DFT results

compound  symmetry  method  remark  net spin moment [μ_B/atom]
N2Nb3  P-31m  DFT-r2SCAN  -  0.00
SmPtGeBr7  Cmc21  r2SCAN+rVV10  4f moments left out  0.00